Task: estimate the PBEsol result for Ba₂CaRuSe₆ (I4/m).
Answer: crystallographic density D_x 5.556 g/cm^3, average nearest-neighbor distance ⟨d_NN⟩ 2.688 Å, cell length a 6.707 Å, c lattice constant 11.82 Å and average distance from the Se site to its first coordination shell 2.535 Å